NiSi₂ (nickel disilicide) [Fm3̄m], fluorite structure, uniaxial tension along [110], all other stress components relaxed by r2SCAN (remark: past the first instability in r2SCAN) → bond distance r_Ni–Si (bond with the largest elongation, ε_tensile = 17.5%) 2.535 Å, bond distance r_Ni–Si (bond with the largest elongation, ε_tensile = 20%) 2.575 Å, bond distance r_Ni–Si (bond with the largest elongation, ε_tensile = 22.5%) 2.613 Å, bond distance r_Ni–Si (bond with the largest elongation, ε_tensile = 25%) 2.652 Å, bond distance r_Ni–Si (bond with the largest elongation, ε_tensile = 27.5%) 2.689 Å